DFT (r2SCAN) run on HfZrSe4 [P21/m], (010) surface, 5.9 Å film finished: nearest-neighbor distance averaged over all atoms = 2.594 Å, film thickness (nucleus to nucleus) = 4.532 Å, separation of the closest pair of atoms = 2.543 Å
DFT (PBEsol) run on YCuTe2 [P3m1], (11-20) surface, 4.3 Å film finished: nearest-neighbor distance averaged over all atoms = 2.622 Å, film thickness (nucleus to nucleus) = 2.914 Å, separation of the closest pair of atoms = 2.521 Å